Calculations on tetragonal Pt3Ag5(110) surface (P4/mmm, No. 123) (thickness t = 7.9 Å) with BLYP yield a density of electronic states g(E) within roughly 0.2 eV on either side of the Fermi level of 0.648 states/eV per atom. Calculations on a Cu dopant on a Li site (Cu_Li) in monoclinic LiYW2O8 (P2/c, No. 13) (1 in every 4 substituted) with DFT-r2SCAN yield a unit cell dimension a of 4.977 angstrom, a lattice constant b of 5.889 angstrom, a lattice constant c of 10.89 angstrom, an average distance from the impurity site to the 4 nearest atoms of 2.061 angstrom and a relative change in mean atomic volume of 0.082 %.